Y3ZrIr2Rh2 intermetallic [No. 99], 2:2 superlattice / r2SCAN meta-GGA / density 10.11 g/cm³ / mean distance to the nearest neighbour 2.888 Å / lattice constant a 3.348 Å / lattice constant c 13.89 Å / mean distance from Rh to its 8 nearest neighbours 2.939 Å / mean distance from Ir to its 8 nearest neighbours 2.938 Å
bcc chromium / r²SCAN+SOC / density of states within about 0.4 eV of the Fermi level 0.679 states/eV per atom
PdPbS (palladium lead sulfide) [No. 29] / GGA-PBEsol / density of states within about 0.4 eV of the Fermi level 0.287 states/eV per atom
InGaSe3 [R3m] / r2SCAN meta-GGA / mean electron mass 0.13 electron masses
BaAuP [I-4m2] / r2SCAN meta-GGA / energy of formation -0.97 eV per atom
ZrNbC [P3m1], 3 + 3 superlattice / r2SCAN meta-GGA / volume 15.6 Å³ per atom
ordered ScFeSi0.75Ge0.25 [No. 6] / HSE06 hybrid DFT (remark: doubtful: it includes the strain energy of another functional's geometry) / energy of formation -0.24 eV per atom
BaGe2 (barium digermanide) [No. 164] / GGA-PBEsol / density of states within about 0.4 eV of the Fermi level 0.218 states/eV per atom
La2CoNi intermetallic [No. 164], 1:1 superlattice / WC / density of states within about 0.4 eV of the Fermi level 0.801 states/eV per atom
SrMg2Cu intermetallic [No. 63] / GGA-PBEsol / energy of formation -0.10 eV per atom
MgZnC [P4/mmm], 4 + 4 superlattice / r2SCAN meta-GGA / volume 12.3 Å³ per atom
BaCa2Zn2In2 intermetallic [No. 166] / HSEsol / density of states within about 0.4 eV of the Fermi level 0.343 states/eV per atom
Hf3Te2Se [No. 155] / r2SCAN meta-GGA / volume 22.0 Å³ per atom
Y2Ir2Zn [Immm] / r2SCAN meta-GGA / energy of formation -0.88 eV per atom
Sr2InSi (strontium indium silicide) [No. 38] / PET-OMAD-S (machine-learned potential) / shear modulus (Hill average) 21.89 GPa / Young's modulus (Hill average) 54.03 GPa / Poisson's ratio (Hill average) 0.234 / longitudinal speed of sound in a polycrystal 3.836 km/s / transverse speed of sound in a polycrystal 2.260 km/s / elastic Debye temperature 237.8 K
ordered Fe2TiSi0.5Ge0.5 [No. 123], 1:1 superlattice / SCAN+rVV10 / hole mass (harmonic mean over directions) 0.454 m_e
SrMg2P2 (strontium magnesium phosphide) [No. 139] / HSE06 hybrid DFT / volume 22.5 Å³ per atom
ordered Si0.5Ge0.5S2 [No. 164], 1:1 superlattice / DFT-LDA / bulk modulus 47 GPa
ordered BaZn2Si1.5Ge0.5 [No. 38] / HSE06 hybrid DFT / energy of formation -0.35 eV per atom
Ti6ZnSn intermetallic [No. 123], 1:1 superlattice / r2SCAN meta-GGA / energy of formation -0.20 eV per atom
WMoP2Br2 [P3m1] / SevenNet-0+D3(BJ) (machine-learned potential) (remark: doubtful: it relaxed to a cell whose proportions differ from the given one's by over 8%) / elastic constant C44 5.93 GPa / highest zone-centre vibration of the computed cell 475.0 cm⁻¹ / Poisson's ratio (Hill average) 0.367
ordered Mg0.5Cd0.5S [No. 122] / PET-OMat-S (machine-learned potential) / volume 24.6 Å³ per atom
BaSrCu2Si4 [Amm2], 1 + 1 superlattice / SCAN+rVV10 (remark: doubtful: it includes the strain energy of another functional's geometry) / energy of formation -0.33 eV per atom
ordered InP0.5As0.25Sb0.25 [No. 82] / GFN1-xTB (tight binding) / bulk modulus 59 GPa